Simulation summary

DFT (PBEsol) run on indium gallium aluminum antimonide (InGaAl4Sb6) (Cm, monoclinic) finished: hole mass (harmonic mean over directions) = 0.118 m_e
optB88-vdW run on zirconium nitride (Zr3N2) (R-3c, rhombohedral), neutral zirconium interstitial (Zr(i)), supercell of 30 atoms finished: density of states within about 0.4 eV of the Fermi level = 0.503 states/eV per atom
HSE06 hybrid DFT run on indium aluminum antimonide (InAl2Sb3) (Cc, monoclinic), (010) surface, 6.7 Å thick finished: ionization energy = 5.2 eV
DFT (PBEsol) run on AlB2-type scandium diboride, boron-site selenium (SeB), substitution level 1/16 finished: density of states within about 0.4 eV of the Fermi level = 0.258 states/eV per atom
PET-OMat-S (machine-learned potential) run on platinum nickel fluoride (PtNiF2) (R-3m, rhombohedral) finished: lowest optical phonon at the zone centre (negative if imaginary) = 12.91 cm⁻¹
r2SCAN meta-GGA run on Zr8CN7 (P4/mmm), neutral O interstitial, 32-atom cell finished: density of states within about 0.4 eV of the Fermi level = 0.261 states/eV per atom
HSE06 hybrid DFT run on hafnium telluride (HfTe) (P4/nmm, tetragonal) finished: calculated band gap = 0.0 eV
WC run on intermetallic BaAg5Zn2 (Immm, orthorhombic), (010) surface, 11.4 Å thick (remark: doubtful: it includes the strain energy of another functional's geometry) finished: surface energy = 1.0 J/m2